| compound | space group | system | method | remark | result |
|---|---|---|---|---|---|
| polar orthorhombic (Pca21) HfO2 with Al on 3.12% of the cation sites, Sc on 3.12% of the cation sites and compensating vacancies on 1.56% of the O sites | - | stress-free, one quasi-random Hf30AlScO63 cell, uniform polarization reversal with the polar and spacer layers swapping roles | r2SCAN+rVV10 | not checked against measurements; another path to the same state is lower | transition-state energy for polarization switching, relative to the initial polar state 88.5 meV per formula unit |
| a rearranged form of amorphous InGaZnO4 with OH, after adsorbing 3.4 HCl per nm² | - | 1.16 nm² cell | r2SCAN+rVV10 | a rebuilt layer, which a real surface needn't reach; one patch of a glass that a learned potential made | ⟨q_Bader⟩ before modification, surface Ga sites taking up 1 added Cl 1.92 e; mean Bader charge of surface Ga bonded to 1 added Cl, after modification 1.94 e; pre-modification average Ga–O back-bond distance (bonds that remain unbroken) at surface Ga sites that bind 1 added Cl 1.864 angstrom; final mean length of surviving Ga–O back bonds at surface Ga coordinated by 1 added Cl 1.908 angstrom |
| unsupported w-ZnO(0001) film (P6_3mc, 2 cation layers) | - | 2×2 cell, with 2 × (F⁻ added on the positive face and H⁺ added on the negative face) per 36 Å² cell | r2SCAN+rVV10 | not checked against measurements | longitudinal surface stress along the 6.46 Å edge of the surface cell (negative if compressive) 0.82 N/m; surface stress f⊥ (perpendicular to the 6.46 Å cell edge, positive for tension) 0.75 N/m; absolute in-plane shear surface stress parallel to the 6.46 Å cell edge 0.07 N/m |
| amorphous TiO2 surface with an OH density of 4.1 nm⁻² | - | MoCl5 adsorbed on a full inhibitor layer of acetic acid (bound by AcOH + OH* → C2H3O2* + H2O; 4.1 per nm²), 1.46 nm² cell | HSE06-D3(BJ)//r2SCAN+rVV10 | not checked against measurements; one patch of a glass that a learned potential made | molecular adsorption energy, E(surface + molecule) − E(surface) − E(molecule) -1.10 eV |
| the gas-phase ligand exchange Pt(MeCp)(CH3)3 + SiH2Cl2 → Pt(MeCp)(CH3)2Cl + SiH2ClCH3 | - | - | ωB97M-V//ωB97X-D3(BJ) | not checked against measurements; part of the path wasn't followed, so the barrier may be higher | 298 K activation enthalpy for the singlet channel measured from the separated-reactant asymptote 155.2 kJ/mol |
| InP | F-43m | As on P's site at the antiphase boundary on (110), after sliding sideways from the ideal structure, charge 0 | DFT (r2SCAN) | not checked against measurements; the reference site may not be converged | segregation energy at the site closest to the fault plane (negative = bound) 0.028 eV; segregation energy at the lowest-energy site near the fault (negative = bound) 0.017 eV |
| α-PbO2-type TiO2 with 4 Al and 4 Ta both substituting for Ti per 8 formula units | - | lowest arrangement found, stress-free | DFT (PBEsol) | the same calculation in r2SCAN+rVV10 missed its lab check; these methods wrongly put other TiO2 phases below rutile; the α-PbO2-type cell's phonons weren't tested | total energy with respect to the rutile phase -88.1 meV per formula unit |
| gaseous Al(OCH3)3 | - | - | r2SCAN+rVV10 | - | dimerization energy per dimer, negative if bound -2.89 eV |
| Fe on W's site beside an adatom of H in free-standing monolayer 2H-WS2 | - | - | dielectric-dependent range-separated hybrid r2SCAN | such values missed their lab check | E(1+/0) - E_VBM 0.76 eV; E_CBM - E(1+/0) 2.17 eV; vacuum-referenced (+1/0) charge transition level -5.67 eV; E(0/1−) - E_VBM 1.77 eV; E_CBM - E(0/1−) 1.16 eV; vacuum-referenced (0/-1) charge transition level -4.66 eV |
| CuAl2 (copper dialuminide) | I4/mcm, no. 140 | suspended (110)-oriented film, 1.98 nm in thickness,, 19 atomic layers, both faces Al-terminated and cut 0.77 Å above the next Cu layer | RPBE on rescaled r2SCAN geometries | - | Fermi-level DOS per atom 0.383 states/(eV atom) |
| Sn–O bond cleavage in Sn(OH)3-OSn(OH)3 (SnO2 cluster model) by HF2⁻ and NH4⁺ in aqueous solution | - | 3 further explicit waters, etchant at 1 mol/L, its parts already together, a path on which the metal first binds the new group | LC-ωPBE-D3(BJ)/SMD//B3LYP-D4 | this method missed its lab check; the change with temperature is unreliable; the metal has fewer neighbors than in many solids, so may react far more easily than its film; the metal may hold too few waters; ωB97M-V's barriers on metals are below measured ones; forms with a further bridge, which can be much lower, were left out | log10 of the pseudo-first-order Eyring rate constant per bond in s⁻¹ at 80 °C and 1 mol/L preassociated etchant 4.7 |
| first intermediate in the aqueous cleavage of the Si-O bond of SiF3-OSiH3 (a cluster model of SiO2) by H3PO4 with H3O⁺ | - | 3 further explicit waters, etchant at 1 mol/L, its parts already together, associative path; at this point: adduct | ωB97M-V/SMD//B3LYP-D4 | - | bond order (Wiberg) of the Si–O linkage to the departing fragment 0.67; intrinsic atomic orbital (IAO) charge on the Si center 2.02 e; partial charge on the leaving oxygen from intrinsic atomic orbital analysis -0.99 e |
| reaction Al(CH3CH(CH2)CH3)2(CH3)* → Al(CH3CH(CH2)CH3)(CH3)* + CH3CH(CH2)CH3* on Al-terminated Al3Ta(110) | - | - | harmonic transition-state theory on rev-vdW-DF2 | this method missed its lab check on barriers; a bond is so stretched that an adsorbate may be little more than its pieces; the saddle has no imaginary mode on a rigid slab; the path may not begin at the reactant's pose | log10 k_fwd (s⁻¹) at 200 °C 8.6; log10 k_fwd (s⁻¹) at 300 °C 9.2; log10 k_fwd (s⁻¹) at 400 °C 9.7 |
| fluorosilicate glass (SiOF) with 7% F (modelled as Si36F8O68) | - | reaction Si-O + HCl → Si-Cl + H-O of one molecule with one Si-O bond, at one 1.59 Å bond picked as typical, with the attacked Si bonded to 1 F and 3 O, and the leaving O to 2 Si at an angle of 153° to the bond | PBE0-D3(BJ) on r2SCAN+rVV10 geometries | barely checked against measurements; the glass is a bond-switching model; probably about 0.2 eV too low, to judge by coupled cluster on molecules; the attacked bond doesn't fully break | relative TS energy ΔETS (w.r.t. the gas-phase reactant and guest-free glass) 1.78 eV; energy barrier relative to the most stable pre-reaction complex at the bond 2.02 eV |
| O⁻ production by DEA to gas-phase SOBr2 with SBr2 as the neutral fragment | - | - | ωB97M-V//ωB97X-D3(BJ) | not checked against measurements | reaction threshold energy from thermochemistry at 0 K 2.66 eV |
| clean (110) surface of tungsten | - | reaction MoCl5 → MoCl4* + Cl* at a full inhibitor layer of pentanenitrile (bound by BuCN → C5H8N* + ½ H2; 2.7 per nm²), 1.48 nm² cell, gas at 10 Pa | transition-state theory on r2SCAN+rVV10 | not checked against measurements; an unconfirmed saddle; the inhibitors move aside, over an unknown barrier; with estimated vibrations | log10 of the first-order pre-exponential factor for reaction of the adsorbed species in s⁻¹ at 400 °C 13.2; decadic logarithm of the rate coefficient in s⁻¹ for reaction out of the adsorbed state at 400 °C 10.7 |
| fluorinated monoclinic HfO2(-111) with a surface F density of 18.3 × 10¹⁴ cm⁻² | - | C atom (bonded to H, N and C; one of 2 alike) of intact adsorbed pyridine, coverage 0.76 per nm² | r2SCAN+rVV10 | the surface is metastable, as it has a lower form; a bond of the surface opens | interatomic distance between bonded C and H atoms 1.08 angstrom; interatomic distance between bonded C and N atoms 1.34 angstrom; bond distance R(C–C) 1.38 angstrom; Δz above the uppermost heavy atom of the adsorbate-free surface 0.9 angstrom |
| CH3C* → CH2C* + H* on the Si-terminated Mo5Si3(110) surface | - | - | optB88-vdW//rev-vdW-DF2 | the same calculation in rev-vdW-DF2 missed its lab check | intrinsic activation energy of the surface step, from the adsorbed reactant 0.62 eV |
| amorphous SiO2 with 4.1 OH per nm² | - | full inhibitor layer of (dimethylamino)dimethyl(octyl)silane (bound by SiMe2(nOct)(NMe2) + H* → SiC10H23* + C2H7N), 1.45 nm² cell, 2.8 molecules per nm² | HSE06-D3(BJ)//r2SCAN+rVV10 | r2SCAN+rVV10 missed its lab check on layers' densities and losses; one patch of a glass that a learned potential made; the slab has a lower form | mean energy of reaction per molecule -1.33 eV; reaction energy of re-inserting the least stable molecule into the layer -1.42 eV |
| amorphous oxide of In and Zn in the atomic ratio 5:1 | - | In atom (bonded to 5 O; to 6 O without the defect; 2.45 Å from the defect) at an O vacancy (charge 0; the missing O was bonded to 3 In; nearest metals In at 1.9 Å, In at 2.5 Å, In at 2.5 Å, In at 3.1 Å and In at 3.3 Å) | HSE06 on r2SCAN geometries | such values missed their lab check, which had only other elements; a learned potential made the glass; it may ionize in a larger cell | indium-115 quadrupolar coupling C_Q -250 MHz |
| the gas-phase oxidative addition W(CO)5 + CH3CH2I → W(C2H5)I(CO)5 | - | - | transition-state theory with Eckart tunneling on r2SCAN-D4//ωB97X-D3(BJ) | the same calculation in ωB97M-V missed its lab check on rates; may be far slower at low pressure; backside and radical paths weren't searched | log10 of the high-pressure-limit rate constant (cm³ molecule⁻¹ s⁻¹) at 100 °C -20.6; log10 of the high-pressure-limit rate constant (cm³ molecule⁻¹ s⁻¹) at 200 °C -19.4; log10 of the high-pressure-limit rate constant (cm³ molecule⁻¹ s⁻¹) at 300 °C -18.6; log10 of the high-pressure-limit rate constant (cm³ molecule⁻¹ s⁻¹) at 400 °C -18.0 |
| gas-phase ion-pair formation e⁻ + SiEt(OMe) → Si(OMe)⁺ + C2H5⁻ + e⁻ | - | - | PBE0-D3(BJ)//ωB97X-D3(BJ) | not checked against measurements | reaction threshold energy from thermochemistry at 0 K 9.58 eV |
| pristine copper (111) substrate | - | N atom (bonded to 3 Si, and to Cu of the surface) of intact adsorbed trisilylamine, coverage 1.14 per nm² | RPBE ΔSCF on r2SCAN+rVV10 geometries | its lab check passed, but had no case like this | N 1s binding energy (referenced to the Fermi level, calibrated to one measured line) 397.82 eV |
| Au | Fm-3m | interstitial P | DFT (PBEsol) | not checked against measurements; may not be converged with the cell's size | ΔEf relative to the most stable P site 1.04 eV |
| trimethylsilyl chloride adsorbed on the bare (110) surface of RuAl | - | coverage 1.00 per nm², reacted: split into SiC2H6 (on Ru), CH3 (on Ru) and Cl (on Al and Ru), 1 Si-C and 1 Si-Cl bonds opened | rev-vdW-DF2 | the same calculation in r2SCAN+rVV10 missed its lab check; other products may be lower | reactive chemisorption energy, gas-phase reference (negative = exothermic) -1.93 eV |
| borophosphosilicate glass with three B and two P to 14 Si (modelled as Si28B6P4O75) | - | reaction Si-O + HF → Si-F + H-O of one molecule with one Si-O bond, at one 1.6 Å bond picked for a low transition state, with the attacked Si bonded to 4 O, and the leaving O to 2 Si at an angle of 138° to the bond | PBE0-D3(BJ) on r2SCAN+rVV10 geometries | the glass is a bond-switching model | theoretical Eg(Γ) before the molecule arrives 7.63 eV; theoretical supercell band gap at Γ with the unreacted molecule nearby 7.64 eV; theoretical zone-center band gap of the reacted supercell 7.62 eV |
| H-terminated Si(001)-(2×1) except at the reaction site | - | reaction Cl* + H* → HCl(g) (recombinative desorption) with one atom from each of two neighbouring top atoms that aren't dimerised (SiH-Cl and GeH-H), 2.36 nm² cell | r2SCAN+rVV10 | - | R(Cl-H) in the transition-state geometry, new bond 1.94 angstrom; d(Ge–H) at the TS (bond cleaved) 1.80 angstrom; d(Si–Cl) at the TS (bond cleaved) 3.12 angstrom; lower bound on ν‡ (imaginary mode, absolute value) 610 1/cm |
| amorphous Al2O3 with 7.2 OH per nm² | - | reaction O-[C4H11Si]* + MoCl5 → O-MoCl4* + [C4H11Si]Cl at a full inhibitor layer of butylsilane (bound by SiH3(nBu) + H* → SiC4H11* + H2; 2.7 per nm²), 1.11 nm² cell, gas at 10 Pa | transition-state theory on optB88-vdW//r2SCAN+rVV10 | not checked against measurements; an unconfirmed saddle; one patch of a glass that a learned potential made; the slab has a lower form; with estimated vibrations | Arrhenius activation energy referenced to the adsorbed state at 400 °C 0.72 eV; decadic logarithm of the rate coefficient in s⁻¹ for reaction out of the adsorbed state at 400 °C 7.8; log10 of the back-reaction rate constant in s⁻¹ at 400 °C 8.2; decadic logarithm of the reaction probability per incident molecule at 400 °C -2.9 |
| the reaction cyclo[BBB]* → BBB* on Ir(211) | - | - | optB88-vdW//rev-vdW-DF2 | the same calculation in rev-vdW-DF2 missed its lab check; no saddle, as the path falls straight to the products; the top lies below the separated reactants or products | barrier along the proposed path, relative to the adsorbed reactant -0.08 eV |
| beta-gallium oxide | C2/m, no. 12 | As_O center, threefold (two tetrahedral Ga neighbors) O site, charge -1, As relaxed off the site, no free-carrier scattering, 1e20 defects/cm³, averaged over directions | HSE06 (partly with r2SCAN force constants) + T-matrix and Boltzmann transport | the same calculation in r2SCAN missed its lab check on dopants that give free carriers | lattice thermal conductivity at 300 K with defect scattering from the mass difference only 15.4 W/m·K |
| a-InGaZnO (In:Ga:Zn = 2:1:1) | - | In atom (bonded to 5 O at 2.06 to 2.19 Å), defect-free, quenched sample 5 | r2SCAN with semicore states | such values missed their lab check, which had only other elements; a learned potential made the glass | indium-115 quadrupolar coupling C_Q 315 MHz |
| SiH2Cl2(ads) on Mo(321) | - | - | rev-vdW-DF2 | some starts fell apart, so it may be short-lived | d_min(Cl–Mo), adsorbate Cl to surface Mo 2.66 angstrom; adsorbate Cl–Si bond length 2.10 angstrom; adsorbate Si–H bond length 1.49 angstrom |